First-principles data

When the Si_Ni defect in orthorhombic dinickel silicide (Pnma) (Wyckoff 4c site of Ni, shortest interatomic distance 2.29 Å (to Si)) is calculated with r2SCAN, the point-defect relaxation volume from a 192-site supercell calculation is 3.9 Å3, the distance from the point-defect atom to the closest nickel atom is 2.41 Å, the off-center displacement of the Si defect atom is 0.09 Å and the Bader charge of the Si defect atom is 0.19 e.

We ran transition-state theory on r²SCAN+rVV10 on bis(cyclopentadienyl)dimethylhafnium adsorbed on a full inhibitor layer of trimethoxy(propyl)silane (bound by Si(nPr)(OMe)3 + H* → SiC5H13O2* + CH4O; 2.8 per nm²), less one molecule per cell, on OH-terminated amorphous SiO2 (4.1 OH nm⁻²) (cell footprint 1.45 nm²) (remark: not checked against measurements; one patch of a glass that a learned potential made; the slab has a lower form; with estimated vibrations) and found that its Arrhenius parameter E_a of molecular desorption at 250 °C is 0.66 eV, its log10 of the pre-exponential factor for molecular desorption in s⁻¹ at 250 °C is 17.8, its 150 °C rate constant for desorption as the intact molecule, as log10(k/s⁻¹) is 9.9, its 250 °C rate constant for desorption as the intact molecule, as log10(k/s⁻¹) is 11.5 and its 350 °C rate constant for desorption as the intact molecule, as log10(k/s⁻¹) is 12.5.

When the reaction Ir(MeCp)(chd)* → Ir(cyclo[C(CH2)CHCHCHCH])(chd)* + H* on Ir(111) precovered with 7.4 O per nm² (1.61 nm² cell, chd: 1,3-cyclohexadiene) is calculated with optB88-vdW//rev-vdW-DF2 (remark: the same calculation in rev-vdW-DF2 missed its lab check on clean surfaces' barriers; an adsorbed state may be short-lived; the barrier may be too high, as the path starts above the reactants' lowest state), the E_a from the adsorbed reactant is 1.26 eV.

We ran CCSD(T)//PBE0-D3(BJ) on the gas-phase reaction [BeBr2]2 → 2 BeBr2 (remark: not checked against measurements) and found that its 298 K dissociation enthalpy is 97.7 kJ/mol.

We ran rev-vdW-DF2 on CoI adsorbed on Co(0001) (remark: this method missed its lab check) and found that its formation energy relative to Co(s), HI(g) and H2(g) is -0.98 eV.

When gaseous MoMe(CO) (name: carbonyl(methyl)molybdenum) is calculated with r²SCAN-D4//ωB97X-D3(BJ) (remark: not checked against measurements; a ground state's spin is unsure), the AEA is 0.97 eV and the anion vertical detachment energy is 1.24 eV.

We ran r²SCAN on r²SCAN+rVV10 geometries on the adsorbed product of the step Ti(NMe2)4 → Ti(NMe2)3* + NMe2* on O-precovered Ru(0001) (0.25 ML, hcp sites, 2×2) (θ = 0.99 nm⁻²) (remark: the product may have lower forms) and found that its work function with the adsorbate present is 3.54 eV.

We ran HSE06-D3//r²SCAN+rVV10 on Ti(NMe2)4 adsorbed on Si(100)-(2×1), with one F on each dimer atom (associative (non-dissociative) adsorption at 0.85 nm⁻²) (remark: not checked against measurements; partly dissociated, with a bond stretched by over 18%; at best metastable, as a reacted form is lower in r2SCAN+rVV10) and found that its energy of adsorption, negative when adsorption is favorable is -1.22 eV.

When the gas-phase dissociation CoCp(C2H4)2 → Co(C2H4)2 + Cp is calculated with r²SCAN-D4//ωB97X-D3(BJ) (remark: not checked against measurements; the double hybrid and the other functionals disagree), the 0 K bond dissociation energy is 2.96 eV.

When gaseous BiI⁻ (doublet, anion of: bismuth monoiodide) is calculated with B2GP-PLYP-D3(BJ)//ωB97X-D3(BJ) (remark: a ground state's spin is unsure), the change in electronic energy from doublet to quartet is 0.12 eV.

When tetragonal HfO2:Al,Nb (P42/nmc, 3.12% Al and 3.12% Nb relative to all cations) (σ = 0, single SQS configuration, Hf30AlNbO64) is calculated with LDA (remark: the same calculation in r2SCAN+rVV10 missed its lab check), the ΔE vs. Pca2_1 is 48.4 meV per formula unit.

We ran ωB97M-V//ωB97X-D3(BJ) on the gas-phase dissociative ionization e⁻ + Rh(SiH3)(CO)3 → Rh(SiH3)(CO)2 + CO⁺ + 2 e⁻ (remark: not checked against measurements) and found that its thermochemical threshold at 0 K is 15.47 eV.

When V_O defect in the interface region of Si4O5N2 on Si(001) (4.7 Å into the amorphous Si4O5N2 from interface 1, total charge 0, reaction: among the atoms of Si-Si + H2O, a step that breaks O-H and forms Si-H) is calculated with r²SCAN+rVV10 + transition-state theory with a kT/h prefactor (remark: one path at one site in one model; a more direct path may be much lower; may include a change elsewhere in the stack; not checked against measurements), the log10 of the ZPE-corrected forward rate constant in s⁻¹ at 125 °C is 10.9, the log10 of the ZPE-corrected forward rate constant in s⁻¹ at 400 °C is 12.0, the log10(k_reverse [s⁻¹]) at 125 °C, incl. ZPE is -31.6 and the log10(k_reverse [s⁻¹]) at 400 °C, incl. ZPE is -13.2.

We ran PBEsol on r²SCAN+rVV10 geometries on brookite TiO2(100) (Pbca, free-standing slab, 6 cation layers) (indices for (a, b, c) = (9.2, 5.4, 5.1) Å, 3 HF(ads) per 28 Å² on each side) (remark: not checked against measurements; these methods wrongly put other TiO2 phases below rutile) and found that its formation energy from bulk rutile (P42/mnm) and free HF molecules at 0 K is -365.6 meV per cation and its bulk energy difference ΔE (parent crystal minus P42/mnm rutile) is -41.9 meV per cation.

When interstitial Mg in 4H-SiC (P63mc) (4H polytype, charge +2, no free-carrier scattering, 1e20 defects/cm³) is calculated with HSE06 (partly with r²SCAN force constants) + T-matrix and Boltzmann transport (remark: the same calculation in r2SCAN missed its lab check on dopants that give free carriers; the defect's scattering is probably a little low; from a small supercell, whose images affect the defect strongly), the κ_lat perpendicular to c at 300 K is 307 W/m·K and the κ_ph(300 K) along c is 265 W/m·K.

When orthorhombic Pca2_1 HfO2:Sc (6.25% of cation sites) with compensating vacancies on 1.56% and additional uncompensated vacancies on 1.56% of the O sites (σ = 0, single SQS configuration, Hf30Sc2O62) is calculated with LDA (remark: not checked against measurements), the bulk modulus (Voigt–Reuss–Hill average) is 230 GPa and the G_VRH is 110 GPa.

When the gas-phase dissociative electron attachment e⁻ + H2SO4 → SO2(OH)⁻ + OH (parent molecule: sulfuric acid) is calculated with B2GP-PLYP-D3(BJ)//ωB97X-D3(BJ) (remark: not checked against measurements), the thermochemical threshold at 0 K is 0.53 eV.

We ran ωB97M-V//ωB97X-D3(BJ) on gaseous CoH(chd) (name: (1,3-cyclohexadiene)hydridocobalt) and found that its GS spin multiplicity is 3.

We ran scalar-relativistic r²SCAN on the isolated neutral Cr–Bi diatomic system (lowest state found, a positive value means Bi is the positive end of the dipole) and found that its μ(R = 1.3 Å) is -1.12 D, its μ(R = 1.4 Å) is -0.86 D, its μ(R = 1.5 Å) is -0.54 D, its μ(R = 1.6 Å) is -0.97 D, its μ(R = 1.8 Å) is -2.12 D and its μ(R = 2 Å) is -2.81 D.

We ran r²SCAN with half a core hole on an O atom (neighbours Ga at 1.86 Å (which has 4 O), Ga at 1.88 Å (4 O), Ga at 1.88 Å (4 O)) in a-InGaZnO4 (cooling rate 3 K/ps) (quenched, defect-free, sample ID 3, 1 eV broadening applied, energy calibrant: measured ZnO peak) (remark: such values missed their lab check; a learned potential made the glass) and found that its E_onset (O K-edge, σ = 0.25 Mb) is 533.64 eV, its center of mass of the O K-edge XAS spectrum between 528 and 548 eV is 539.28 eV, its energy of the 1st of 3 peaks in the oxygen K-edge X-ray absorption spectrum is 535.6 eV, its O K-edge XAS peak position (peak 2 of 3) is 537.7 eV and its O K-edge XAS peak energy E_peak (3rd of 3) is 544.8 eV.

When the reaction Al(Me-amd)Cl2* → AlCl2* + Me-amd* on Al/Co-terminated CoAl(110) (Me-amd: N,N'-dimethylacetamidinate) is calculated with rev-vdW-DF2, the Al-N bond length in the transition state (breaking bond) is 2.71 Å, the magnitude of the TS imaginary frequency with the slab atoms held fixed is 84 cm⁻¹, the q_Bader(ads) at the TS is -0.28 e and the ZPE difference between transition state and initial state is 0.01 eV.

When a Zn atom (bonded to 2 O; to 3 O without the defect; 2.26 Å from the defect) at an O vacancy (charge 0; the missing O was bonded to 1 In and 2 Zn; nearest metals In at 1.2 Å, Zn at 2.3 Å, Zn at 2.4 Å, In at 3.0 Å and Zn at 3.1 Å) in In-Ga-Zn oxide (amorphous, 2:1:3 metal atomic ratio) is calculated with HSE06 on r²SCAN geometries (remark: such values missed their lab check; a learned potential made the glass; includes a lasting rearrangement of the glass), the ⁶⁷Zn C_Q is 46.7 MHz.

We ran HSE06 on Ta on Ga's site in CuAu-ordered GaAlAs2 (P-4m2) (an ordered alloy) and found that its lower end of the stable charge-state range is 0.00 e.

We ran r²SCAN ΔSCF on a nearest-neighbor Al_Hf–Sn_Hf pair in baddeleyite-type hafnium dioxide (charge -3, atom: Sn with 7 O at 2.17 to 2.71 Å, part of the defect) (remark: such values missed their lab check, which had only other elements) and found that its Sn 3d XPS chemical shift vs. Sn on the Hf site (q = 0) is -2.34 eV, its initial-state Sn 3d binding-energy shift with respect to the Sn_Hf defect with charge 0 is -2.21 eV and its final-state screening term in ΔE_B(Sn 3d) relative to Sn_Hf(q = 0) is -0.13 eV.